Simulation summary

Calculations on V4Mo3Cr [P4/mmm] with DFT-r2SCAN yield a spectral position of the reflectivity minimum of 410 nm and a reflectance at the local minimum of the reflection spectrum of 56 %.
Calculations on CaPd3Sb4Sr2 [P-4m2, tetragonal] with r2SCAN+rVV10 yield a spectral position of the reflectivity minimum of 550 nm and a reflectance at the local minimum of the reflection spectrum of 30 %.
With DFT-r2SCAN, we obtain for CaGa2Pd3 [P6/mmm, hexagonal] a spectral position of the reflectivity minimum of 720 nm and a reflectance at the local minimum of the reflection spectrum of 66 %.
With DFT-r2SCAN, we obtain for Ba2MgZn5 [P1, triclinic] a spectral position of the reflectivity minimum of 480 nm and a reflectance at the local minimum of the reflection spectrum of 55 %.
Calculations on As4Ca2Pd3Rh [P-4m2, tetragonal] with DFT-r2SCAN yield a spectral position of the reflectivity minimum of 440 nm and a reflectance at the local minimum of the reflection spectrum of 30 %.
With DFT-r2SCAN, we obtain for GaNi4Sc2Si3 [P-4m2, tetragonal] a spectral position of the reflectivity minimum of 440 nm and a reflectance at the local minimum of the reflection spectrum of 41 %.
Calculations on Ir3MnZr4 [I4/mmm, tetragonal] with DFT-r2SCAN yield a spectral position of the reflectivity minimum of 410 nm and a reflectance at the local minimum of the reflection spectrum of 39 %.
Calculations on Ca3La3Pt4 [Amm2, orthorhombic] with DFT-r2SCAN yield a spectral position of the reflectivity minimum of 470 nm and a reflectance at the local minimum of the reflection spectrum of 38 %.
Calculations on Y6P2TeS3 [C2/m] with DFT-r2SCAN yield a spectral position of the reflectivity minimum of 530 nm and a reflectance at the local minimum of the reflection spectrum of 12 %.
With DFT-r2SCAN, we obtain for CaMg5Rh2 [Immm, orthorhombic] a spectral position of the reflectivity minimum of 460 nm and a reflectance at the local minimum of the reflection spectrum of 53 %.
With DFT-r2SCAN, we obtain for Pt4Sb3Sr2Zn [P-4m2, tetragonal] a spectral position of the reflectivity minimum of 410 nm and a reflectance at the local minimum of the reflection spectrum of 34 %.
With DFT-r2SCAN, we obtain for Fe4Ni3 [P6/mmm] a spectral position of the reflectivity minimum of 550 nm and a reflectance at the local minimum of the reflection spectrum of 58 %.
With DFT-r2SCAN, we obtain for Zr2Ni3AuAl2 [P3m1] a spectral position of the reflectivity minimum of 720 nm and a reflectance at the local minimum of the reflection spectrum of 37 %.
With DFT-r2SCAN, we obtain for Ba2MgZn [Fm-3m, cubic] a spectral position of the reflectivity minimum of 700 nm and a reflectance at the local minimum of the reflection spectrum of 47 %.
Calculations on Rh6TiZr [P6_3/mmc, hexagonal] with DFT-r2SCAN yield a spectral position of the reflectivity minimum of 670 nm and a reflectance at the local minimum of the reflection spectrum of 57 %.
Calculations on AlIrV6 [Pm-3, cubic] with DFT-r2SCAN yield a spectral position of the reflectivity minimum of 400 nm and a reflectance at the local minimum of the reflection spectrum of 56 %.
With DFT-r2SCAN, we obtain for CeMg2Rh3 [P-3m1, trigonal] a spectral position of the reflectivity minimum of 470 nm and a reflectance at the local minimum of the reflection spectrum of 52 %.
Calculations on YCu2Sn [P63/mmc] with DFT-r2SCAN yield a spectral position of the reflectivity minimum of 740 nm and a reflectance at the local minimum of the reflection spectrum of 38 %.
With DFT-r2SCAN, we obtain for PtSrZn2 [Pnma, orthorhombic] a spectral position of the reflectivity minimum of 490 nm and a reflectance at the local minimum of the reflection spectrum of 44 %.
With DFT-r2SCAN, we obtain for niobium dioxide [P2/c, monoclinic] a spectral position of the reflectivity minimum of 520 nm and a reflectance at the local minimum of the reflection spectrum of 19 %.
With DFT-r2SCAN, we obtain for FeIrP [F-43m] a spectral position of the reflectivity minimum of 520 nm and a reflectance at the local minimum of the reflection spectrum of 56 %.
Calculations on Au2SrZn6 [P4/mmm, tetragonal] with DFT-r2SCAN yield a spectral position of the reflectivity minimum of 700 nm and a reflectance at the local minimum of the reflection spectrum of 64 %.
With DFT-r2SCAN, we obtain for BaPd4P2 [P42/mnm] a spectral position of the reflectivity minimum of 460 nm and a reflectance at the local minimum of the reflection spectrum of 40 %.
Calculations on Eu2PtSi3 [P6/mmm, hexagonal] with DFT-r2SCAN yield a spectral position of the reflectivity minimum of 630 nm and a reflectance at the local minimum of the reflection spectrum of 38 %.